Be impurity in MoSi2 in #139 (chemical-potential range limited by precipitation of the pure elements or by vacancies forming spontaneously, without other compounds as competing phases) was studied in r²SCAN (remark: this method missed its lab check; may not be converged with the cell's size; this route is in doubt), where its activation energy for Si-vacancy-mediated diffusion at equilibrium under Mo-rich conditions, referenced to the most stable site equals 2.80 eV and its Si-rich equilibrium activation enthalpy of diffusion via V_Si, with its most stable site as the zero of energy equals 3.50 eV.